We ran r²SCAN+rVV10 on Al adatom (on S face) on free-standing Janus 2H-WSSe monolayer (remark: depends on the cell's size; the carrier is lower when delocalised; such values missed their lab check) and found that its (0/-1) defect level above the top of the valence band is 2.28 eV, its (0/-1) defect level below the bottom of the conduction band is -0.43 eV and its CTL (0/-1) w.r.t. vacuum is -3.38 eV.

When V_O–2H complex near the interface of m-HfO$_2$(001) on a-SiO$_2$ (0.2 Å from interface 1 in m-HfO$_2$) is calculated with HISS (remark: one site in one model; the defect moves or rebonds away from this site; a nearby site is lower; a lower state of another sort isn't counted; includes a wider rearrangement of the stack; not checked against measurements), the −ΔE for the capture of 2 free H atoms, with q = +2 before and after capture is 3.43 eV.

When the band of the bend of OH bonded to two Al and Hf (the higher in wavenumber of 2 such; 2 modes per cell) at the reacting site after the step O-H* + HfBr4 → O-HfBr3* + HBr on α-Al$_2$O$_3$(0001) (hydroxylated, bridging OH: 15.3 nm⁻²) (simulation cell of 1.4 nm²) is calculated with r²SCAN+rVV10 (remark: such values missed their lab check in r2SCAN+rVV10; the product may have lower forms), the intensity-weighted ⟨ν̃_harm⟩ is 1110 cm-1 and the ν̃_harm with H replaced by ²H is 827 cm-1.

We ran HSE06 on r²SCAN geometries on an O atom (bonded to 2 In, 1 Ga and 1 Zn; 2.34 Å from the defect) at interstitial H (charge +1; as a hydroxyl; nearest metals Zn at 2.3 Å, Ga at 2.5 Å, Zn at 2.5 Å, In at 2.7 Å and Ga at 2.9 Å) in In-Ga-Zn oxide (amorphous, 2:1:2 metal atomic ratio) (remark: such values missed their lab check; a learned potential made the glass) and found that its ¹⁷O quadrupolar coupling constant C_Q is 2.38 MHz.

We ran r²SCAN+rVV10 on the ligand transfer F* + Al(NMe2)3 → NMe2* + AlF(NMe2)2, which hands NMe2 to a top Li atom (originally bonded to 5 F) on (100) surface of LiF (cell area 1.18 nm²) (remark: this method missed its lab check on barriers; a higher saddle may lie on the way; a lower path may exist; a surface atom is also pulled from its site; the saddle may be that of another motion) and found that its activation barrier relative to the adsorbed state is 2.54 eV, its transition-state energy vs. reactants at infinite separation is 1.09 eV and its reverse activation barrier relative to the adsorbed products is 0.39 eV.

We ran r²SCAN with HSE06 band edges on Zr-site Pt ($\mathrm{Pt_{Zr}}$) in HfZrO$_4$ (space group P2$_1$) (ordered alloy, under the most favorable growth conditions for the defect, Δμ_Pt = 0 eV and Δμ_Zr = -9.04 eV relative to the elemental phases) (remark: not checked against measurements) and found that its E$_{form}$ at the VBM (q = +3) is -0.93 eV, its E$_{form}$ at the VBM (q = +2) is -0.23 eV, its E$_{form}$ at the VBM (q = +1) is 0.39 eV, its E$_{form}$ at the VBM (q = 0) is 1.54 eV, its E$_{form}$ at the VBM (q = -1) is 4.37 eV and its E$_{form}$ at the VBM (q = -2) is 7.44 eV.

When Ga-site Au ($\mathrm{Au_{Ga}}$) in α-GaN (charge +1, spin 3/2, about C3v symmetry, nucleus: Au with 4 N at 2.12 Å, part of the defect and with the most spin) is calculated with PBEsol on HSE06 geometries, the Voronoi spin population of the atom is 0.771 electrons.

When the Ti–N complex ($\mathrm{Ti_{Si}}$–$\mathrm{N_{i}}$) in 4H-SiC (4H polytype, charge 0, spin 1/2, on the quasi-cubic site of Si, about Cs symmetry, nucleus: N with 1 C at 1.34 Å, 1 Si at 1.67 Å and 1 Ti at 1.92 Å, part of the defect and with the most spin) is calculated with r²SCAN on HSE06 geometries, the Voronoi spin population of the atom is 0.474 electrons.

We ran rev-vdW-DF2 on the band of the symmetric Ru-C stretch of CH3 bonded to three Ru (one mode per cell) at the reacting site after the step AlMe2(OiPr) → AlMe(OiPr)* + Me* on bare (0001)-oriented Ru (simulation cell of 1.0 nm²) (remark: the product may have lower forms) and found that its average length of the stretching bonds is 2.286 Å.

When an In atom (bonded to 6 O at 2.11 to 2.35 Å) in amorphous In-Ga-Zn oxide (In:Ga:Zn = 3:1:1) (defect-free, quenched sample 7) is calculated with HSE06 on r²SCAN geometries (remark: such values missed their lab check, which had only other elements; a learned potential made the glass), the C_Q(¹¹⁵In) is -141 MHz.

We ran DFT (r2SCAN) on Cr migration by the interstitial mechanism in ZrN (space group Fm-3m) and found that its Q$_{Bader}$(Cr), lowest-energy state is 0.56 e, its Cr magnetic moment in the lowest-energy configuration is 0 Bohr magnetons, its relaxation volume Ω$_{rel}$ of the lowest-energy state is 17.2 Å^3, its shortest Cr–N interatomic distance in the most stable configuration is 1.94 Å and its shortest Cr–Zr interatomic distance in the most stable configuration is 2.05 Å.

When adsorbed CH$_3$CHCHC on Pt(111) is calculated with rev-vdW-DF2, the shortest C–Pt bond length between adsorbate and surface is 1.97 Å, the max. C-C bond length (adsorbate) is 1.51 Å and the longest C–H bond in the adsorbed species is 1.11 Å.

We ran DFT (PBEsol) on the Σ7 (0001) twist grain boundary in hcp Hf (remark: the same calculation in r2SCAN missed its lab check) and found that its GB energy is 0.420 J m-2.

When a Ga atom (bonded to 4 O; 2.34 Å from the defect) at interstitial H (charge +1; as a hydroxyl; nearest metals Ga at 2.3 Å, In at 2.8 Å, Ga at 3.0 Å, Zn at 3.1 Å and Ga at 3.2 Å) in amorphous In-Ga-Zn oxide (In:Ga:Zn = 1:4:1) is calculated with HSE06 on r²SCAN geometries (remark: such values missed their lab check; a learned potential made the glass; includes a lasting rearrangement of the glass), the ⁷¹Ga quadrupole coupling constant (C_Q) is 18.7 MHz.

We ran r²SCAN+rVV10 on Y adatom on free-standing O-doped 1H-WS$_2$ monolayer (one upper-face S replaced by O) (remark: this method missed its lab check) and found that its E$_{sheet}$ + E$_{free}$ atom − E$_{sheet}$+atom at the most stable site is 3.21 eV, its energy at the penetration transition state, referenced to the free atom is 2.95 eV, its energy change on moving one Y atom from the bulk to its most stable site is 1.13 eV, its energy at the through-sheet saddle point with respect to bulk yttrium is 7.28 eV, its most favourable site energy, adatom on the perfect sheet taken as zero is -1.23 eV and its saddle-point energy for permeation through the sheet, relative to an adatom on the pristine sheet is 4.93 eV.

When the aqueous cleavage of the In-O bond of In(OH)2(H2O)-OIn(OH)2(H2O) (a cluster model of In2O3) by Cl⁻ (3 further explicit waters, etchant at 1 mol/L, a path on which the metal first binds the new group) is calculated with PBE0-D3(BJ)/SMD//B3LYP-D4 (remark: this method missed its lab check; includes the metal's uptake of water; the metal may hold too few waters; forms with a further bridge, which can be much lower, were left out), the complexation free energy at 25 °C (reactant complex minus separated reactants) is -30.7 kJ/mol, the first transition-state free energy referenced to the reactants at infinite separation (indium–chlorine bond formation, 25 °C) is -20.8 kJ/mol, the ΔG(separated reactants → intermediate) at 25 °C, with the bond still intact and a new ligand other than water on the metal is -47.3 kJ/mol and the relative free energy of TS2 at 25 °C (In-O cleavage, separated reactants taken as zero) is -12.0 kJ/mol.

When a slab model of the monoclinic HfO$_2$ (-111) surface (P21/c, free-standing, 6 cation layers) (with 2 H2O taken up on each face, doped with 1 La for Hf and 1 interstitial H per 44 Å² cell, dopants in the middle layers) is calculated with LDA on r²SCAN+rVV10 geometries (remark: not checked against measurements; sensitive to the arrangement of H), the absolute change in vacuum-level offset upon doping is 0.61 eV.

When the gas-phase abstraction SiHCl3 + GeH3 → SiHCl2 + GeH3Cl is calculated with transition-state theory with Eckart tunneling on PBE0-D3(BJ)//ωB97X-D3(BJ), the decadic logarithm of the reaction rate constant in cm³ per molecule per second at 100 °C in the high-pressure limit is -22.4, the decadic logarithm of the reaction rate constant in cm³ per molecule per second at 200 °C in the high-pressure limit is -20.3, the decadic logarithm of the reaction rate constant in cm³ per molecule per second at 300 °C in the high-pressure limit is -18.9 and the decadic logarithm of the reaction rate constant in cm³ per molecule per second at 400 °C in the high-pressure limit is -17.9.

When intermediate IM2 in the Si-O bond-breaking reaction of HF$_2$⁻(aq) with the SiO$_2$ model cluster Si(OSiH$_3$)(OH)$_2$-OSiH$_3$ (2 further explicit waters, etchant at 1 mol/L, associative path; at this point: adduct) is calculated with ωB97M-V/SMD//B3LYP-D4, the Wiberg bond order (WBO) of the silicon–oxygen bond to the leaving group is 0.40, the IAO charge on the central Si atom is 1.91 e, the IAO atomic charge on the departing O atom is -0.88 e and the Wiberg bond index (WBI) for the new Si-F bond is 0.50.

When a Mo vacancy near the amorphous SiO$_2$/monolayer MoS$_2$ interface (3.1 Å deep in single-layer MoS$_2$ (interface 2), S-coordinated site, CN = 6) is calculated with r²SCAN+rVV10 (remark: one site in one model; shallow levels aren't counted; includes a wider rearrangement of the stack; the carrier is trapped on other atoms nearby), the ground-state charge for an electron chemical potential at the VBM of monolayer MoS$_2$ is 1 e and the stable charge state with the Fermi level at the conduction band minimum of monolayer MoS$_2$ is -2 e.

We ran r²SCAN + one-dimensional multiphonon theory with HSE06 coupling on O-site S ($\mathrm{S_{O}}$) in beta-Ga$_2$O$_3$ (oxygen site having 3 gallium neighbours, mean distance 1.91 Å, excess of spin-up over spin-down worth 1 μB at charge +1 and 0 μB at charge 0) (remark: one charge is never the lowest (negative U); other routes probably dominate; such values missed their lab check badly, and real capture can be far faster) and found that its direct non-radiative multiphonon capture cross-section for electrons at 300 K, defect initially in charge state +1 is 2.1e-23 cm².

When the reaction Rh(acac)(cod)* → Rh(acac)* + cod* on Rh(111) precovered with 11.4 Al per nm² (1.57 nm² cell, acac: acetylacetonate, cod: 1,5-cyclooctadiene) is calculated with RPBE//rev-vdW-DF2 (remark: a bond is so stretched that an adsorbate may be little more than its pieces; the layer has a lower arrangement that the search missed; the barrier may be far too high, as the path may not begin at the reactant's lowest pose; the saddle has no imaginary mode on a rigid slab; the surface itself rearranges; the search may have missed a lower arrangement of the layer), the energy barrier for the surface reaction from the adsorbed initial state is 0.75 eV.

When the N–H complex ($\mathrm{N_{O}}$–$\mathrm{H_{i}}$) in cubic Y$_2$O$_3$ (charge +1, spin 1/2, about C1 symmetry, nucleus: O with 4 Y at 2.25 to 2.34 Å, 3.02 Å from the atom with the most spin) is calculated with hybrid DFT (HSE06) (remark: this charge is never the stable one), the smallest-magnitude principal value of the ¹⁷O hyperfine tensor is 0.40 MHz, the ¹⁷O A-tensor eigenvalue of intermediate magnitude is 0.49 MHz, the oxygen-17 hyperfine interaction tensor eigenvalue farthest from zero is -8.15 MHz and the A$_{iso}$^core(¹⁷O) is 2.22 MHz.

We ran ωB97X-D3(BJ) on the gas-phase protonolysis TS for SiI$_3$OCH$_3$ + HI → SiI$_4$ + CH$_3$OH (on the singlet surface) and found that its length of the forming H–O bond is 1.04 Å and its Mayer bond order (MBO) of the H–O bond being formed is 0.70.